Calculated properties

Q: What does r2SCAN give for the (N_i + N_i) complex in 4H-silicon carbide (4H polytype, charge 0, C1 symmetry, local vibrational mode: the 5th highest of 5 found about its light atoms, in a phonon gap)?
A: The proportion of the vibrational mode's kinetic energy carried by the defect N with the larger separation from its closest C is 0.02.

Task: estimate the r2SCAN result for Ge on Si's site next to interstitial H in diamond cubic Si (Fd-3m) (charge -1, C3v symmetry, local vibrational mode: the 2nd highest of 2, a bend or wag of H across its bond to Si, 2-fold degenerate).
Answer: kinetic energy distribution (KED) fraction for the H atom in the defect 0.97

Q: What does r2SCAN give for the (C_Si + F_O) complex in alpha-quartz silica (charge 0, C1 symmetry, local vibrational mode: the 3rd highest of 4, in a phonon gap) (remark: may lie within the host's longitudinal optical band)?
A: The modal KE fraction (O neighbour, 1.38 Å from defect C) is 0.38, the modal KE fraction (nearby Si, higher value of 2) is 0.25, the kinetic energy distribution (KED) fraction for the C atom in the defect is 0.11, the modal KE fraction (nearby Si, lower value of 2) is 0.07, the modal KE fraction (O neighbour, 1.35 Å from defect C) is 0.06 and the modal KE fraction (O neighbour, 1.37 Å from defect C) is 0.06.

Q: What does r2SCAN give for the (Si_Hf + H_i) complex in m-hafnium oxide (charge +1, C1 symmetry, local vibrational mode: the 5th highest of 6, mainly a stretch of O-Si) (remark: may lie within the host's longitudinal optical band)?
A: The modal KE fraction (O neighbour, 1.66 Å from defect Si) is 0.41, the kinetic energy distribution (KED) fraction for the Si atom in the defect is 0.38, the modal KE fraction (O neighbour, 1.69 Å from defect Si) is 0.06 and the modal KE fraction (O neighbour, 1.64 Å from defect Si) is 0.02.

Task: estimate the r2SCAN result for Ti on Si's site next to interstitial H in β-Si3N4 (P63/m) (charge +1, C1 symmetry, local vibrational mode: the 4th highest of 4, mostly of atoms other than the defect's H, in a phonon gap).
Answer: modal KE fraction (N neighbour, 1.07 Å from defect H) 0.53, modal KE fraction (nearby Si, higher value of 2) 0.09, fractional contribution to the mode kinetic energy from a N atom in the neighbourhood of the defect 0.08, modal KE fraction (nearby Si, lower value of 2) 0.07, kinetic energy distribution (KED) fraction for the H atom in the defect 0.03 and fraction of the mode's kinetic energy on a Ti atom 2.27 Å from the defect's H atom 0.02

Task: estimate the r2SCAN result for the (B_Ga + F_N) complex in alpha-gallium nitride (charge +2, Cs symmetry, local vibrational mode: the highest of 9).
Answer: kinetic energy distribution (KED) fraction for the B atom in the defect 0.67, modal KE fraction (N neighbour, 1.52 Å from defect B) 0.15, fraction of the mode's kinetic energy on an N atom 1.53 Å from the defect's B (larger fraction of 2 such atoms) 0.10, fraction of the mode's kinetic energy on an N atom 1.53 Å from the defect's B (smaller fraction of 2 such atoms) 0.02 and inclination to the c axis of the motion of the boron atom in the defect 83 deg